Computed values

| crystal | space group | case | theory | result |
|---|---|---|---|---|
| alpha-NaH2N | Fddd | +4.5% uniaxial strain along [001], other dimensions held | PBEsol+D3(BJ) | directionally averaged hole effective mass (harmonic mean) 2.734 m₀; strain energy 2.000 meV/atom; σ_uniaxial (tensile > 0) 1.177 GPa |
| Fe3Sn | #225 | - | PBEsol | electronic density of states near the Fermi level (within about 0.2 eV) 0.853 states/eV per atom; mean Fermi velocity ⟨vF⟩ 3.320 10⁵ m/s; electron spin polarization in an energy window around EF -34.08 %; Voigt–Reuss–Hill shear modulus 48.69 GPa; E_VRH 133.3 GPa; elastic stiffness c11 185.2 GPa |